Task: estimate the r²SCAN result for molecular O2 at an interstitial site in a-InGaZnO4 (next to a void, where at charge 0 it settles as molecular O2 in the triplet state, both O atoms lacking bonds to metal cations) (remark: a learned potential made the glass; not checked against measurements, and a related check on crystals missed; one site in one model).
Answer: (−2/−1) thermodynamic transition level below the conduction band edge 0.10 eV